Crystal & Symmetry & Method & Splitting of the conduction edge between the spins by G0W0 from HSE06 with spin-orbit coupling [eV] & Band gap by G0W0 from HSE06 with spin-orbit coupling [eV] & Margin from the conduction edge up to the lowest empty d level by G0W0 from HSE06 with spin-orbit coupling [eV] \\
\hline
HfV2O6 & C2/m & spin-polarised G0W0 from HSE06 (with PBEsol+U's spin-orbit coupling added) & 0.00 & 3.40 & 0.00 \\
VTiO$_4$ & C222$_1$ & spin-polarised G0W0 from HSE06 (with r2SCAN+U's spin-orbit coupling added) & 0.64 & 1.62 & 0.00 \\
Ti2O3 & C2/c & spin-polarised G0W0 from HSE06 (with PBEsol+U's spin-orbit coupling added) & 0.00 & 1.94 & 0.00 \\